Computed values

We ran r2SCAN+rVV10 on orthorhombic Ag₂CdSe₂SnTe₂ (Fmm2) and found that its percentage lattice strain Δa/a at 1% volume dilatation is 0.36, its axial strain εb (%) at a volume strain of 1% is 0.29 and its percent c-axis strain at 1% volumetric strain is 0.35.

We ran r2SCAN meta-GGA on ThCr2Si2-type Co₂LaSi₂ (I4/mmm) and found that its percentage lattice strain Δa/a at 1% volume dilatation is 0.24 and its percent c-axis strain at 1% volumetric strain is 0.52.